Computed values

[B2GP-PLYP-D3(BJ)//ωB97X-D3(BJ)] the gas-phase ion-pair formation e⁻ + InHF2 → InHF⁺ + F⁻ + e⁻ (remark: not checked against measurements): thermochemical threshold energy at 0 K = 9.07 eV
[r2SCAN-D4//ωB97X-D3(BJ)] gas-phase dissociative ionization e⁻ + SiH3(SMe) → SiH2(SMe) + H⁺ + 2 e⁻ (remark: not checked against measurements): thermochemical threshold energy at 0 K = 17.19 eV
[CCSD(T)//ωB97X-D3(BJ)] electron-attachment-induced cleavage of vapor-phase ZrO(OH) into neutral Zr(OH) and the atomic oxygen anion (remark: not checked against measurements): thermochemical threshold energy at 0 K = 6.26 eV
[CCSD(T)//ωB97X-D3(BJ)] the gas-phase dissociative ionization e⁻ + Sn(O)Me2 → SnMe2 + O⁺ + 2 e⁻ (remark: not checked against measurements): thermochemical threshold energy at 0 K = 17.22 eV